{"compound": "yttrium scandium nitride (Y₃Sc₄N₇)", "space_group": "R3̄m", "system": "Sc_Y⁰ center (site 2 of 2), simulation box of 42 atoms", "method": "DFT (r2SCAN)", "mean radial shift ⟨Δr⟩ of the defect's first neighbours (negative if inward) [Å]": -0.067, "largest atomic shift in the host crystal [Å]": 0.068}
{"compound": "TlAt", "space_group": "Fm-3m", "system": "neutral Tl vacancy, 32-atom cell", "method": "DFT (r2SCAN)", "mean radial shift ⟨Δr⟩ of the defect's first neighbours (negative if inward) [Å]": 0.010, "largest atomic shift in the host crystal [Å]": 0.075}
{"compound": "titanium palladium nitride (Ti₂PdN)", "space_group": "P6₃/mmc", "system": "Vac_N⁰ center, simulation box of 32 atoms", "method": "DFT (r2SCAN)", "mean radial shift ⟨Δr⟩ of the defect's first neighbours (negative if inward) [Å]": 0.053, "largest atomic shift in the host crystal [Å]": 0.053}
{"compound": "tin silicide (SnSi₆)", "space_group": "Cm", "system": "Si_Sn⁰ center (site 1 of 2), simulation box of 42 atoms", "method": "DFT-PBEsol", "mean radial shift ⟨Δr⟩ of the defect's first neighbours (negative if inward) [Å]": -0.181, "largest atomic shift in the host crystal [Å]": 0.205}
{"compound": "Ca₃Mg₇In₄ intermetallic", "space_group": "P1̄", "system": "Ca_Mg⁰ center (next to 2 Ca, 3 In and 5 Mg), simulation box of 28 atoms", "method": "DFT (r2SCAN)", "mean radial shift ⟨Δr⟩ of the defect's first neighbours (negative if inward) [Å]": 0.113, "largest atomic shift in the host crystal [Å]": 0.220}
{"compound": "Sn₃Si₄Ge₇", "space_group": "R3", "system": "Vac_Ge⁰ center (site 2 of 3), simulation box of 28 atoms", "method": "DFT (r2SCAN)", "remark": "doubtful: a label or description may not fit the structure that was computed", "mean radial shift ⟨Δr⟩ of the defect's first neighbours (negative if inward) [Å]": -0.670, "largest atomic shift in the host crystal [Å]": 2.524}
{"compound": "ordered Ga₀.₁₂₅Al₀.₈₇₅As", "space_group": "Amm2", "system": "Vac_Al⁰ center (site 2 of 4), simulation box of 64 atoms", "method": "DFT (r2SCAN)", "mean radial shift ⟨Δr⟩ of the defect's first neighbours (negative if inward) [Å]": -0.054, "largest atomic shift in the host crystal [Å]": 0.059}
{"compound": "Fe₃PtNi₄ intermetallic", "space_group": "I4/mmm", "system": "Vac_Fe⁰ center (next to 4 Fe and 8 Ni), simulation box of 32 atoms", "method": "DFT (r2SCAN)", "mean radial shift ⟨Δr⟩ of the defect's first neighbours (negative if inward) [Å]": -0.019, "largest atomic shift in the host crystal [Å]": 0.069}
{"compound": "ZnIn₂SSe₃", "space_group": "P1", "system": "Vac_S⁰ center, simulation box of 35 atoms", "method": "hybrid DFT (HSE06)", "mean radial shift ⟨Δr⟩ of the defect's first neighbours (negative if inward) [Å]": -0.066, "largest atomic shift in the host crystal [Å]": 0.659}
{"compound": "ordered AlP₀.₂₅As₀.₂₅Sb₀.₅", "space_group": "I4̄", "system": "Vac_Al⁰ center, simulation box of 40 atoms", "method": "DFT (r2SCAN)", "mean radial shift ⟨Δr⟩ of the defect's first neighbours (negative if inward) [Å]": -0.216, "largest atomic shift in the host crystal [Å]": 0.517}
{"compound": "Ag₃GeS₄", "space_group": "Pmn2₁", "system": "Vac_S⁰ center (site 2 of 3), simulation box of 32 atoms", "method": "DFT (r2SCAN)", "mean radial shift ⟨Δr⟩ of the defect's first neighbours (negative if inward) [Å]": 0.596, "largest atomic shift in the host crystal [Å]": 0.767}
{"compound": "zirconium niobium germanide (Zr₃Nb₂Ge₃)", "space_group": "P6₃/mcm", "system": "Vac_Ge⁰ center, simulation box of 32 atoms", "method": "DFT (r2SCAN)", "mean radial shift ⟨Δr⟩ of the defect's first neighbours (negative if inward) [Å]": -0.045, "largest atomic shift in the host crystal [Å]": 0.443}
{"compound": "half-Heusler yttrium palladium bismuthide", "system": "Y_Bi⁰ center, simulation box of 24 atoms", "method": "DFT (r2SCAN)", "mean radial shift ⟨Δr⟩ of the defect's first neighbours (negative if inward) [Å]": -0.090, "largest atomic shift in the host crystal [Å]": 0.090}
{"compound": "magnesium lanthanum palladium arsenide (MgLa₂Pd₃As₄)", "space_group": "P4̄m2", "system": "Vac_La⁰ center, simulation box of 40 atoms", "method": "DFT (r2SCAN)", "mean radial shift ⟨Δr⟩ of the defect's first neighbours (negative if inward) [Å]": -0.006, "largest atomic shift in the host crystal [Å]": 0.243}
{"compound": "ordered In₀.₂₅Ga₀.₇₅P₀.₅As₀.₅", "space_group": "Pmm2", "system": "Vac_As⁰ center (next to 4 Ga), simulation box of 32 atoms", "method": "DFT (r2SCAN)", "mean radial shift ⟨Δr⟩ of the defect's first neighbours (negative if inward) [Å]": -0.186, "largest atomic shift in the host crystal [Å]": 0.500}
{"compound": "Sr₂CaPd₄In₃ intermetallic", "space_group": "P4̄m2", "system": "Vac_In⁰ center (5-fold site), simulation box of 30 atoms", "method": "DFT (r2SCAN)", "mean radial shift ⟨Δr⟩ of the defect's first neighbours (negative if inward) [Å]": -0.699, "largest atomic shift in the host crystal [Å]": 1.528}